| Compound | Space group | Functional | Calculated least direct gap with spin-orbit coupling [eV] |
|---|---|---|---|
| tetragonal GaZn2CuTe4 | I-42m | r2SCAN+rVV10 | 0.98 |
| cubic Pt2Tl2O7 | Fd-3m | DFT-r2SCAN | 0.85 |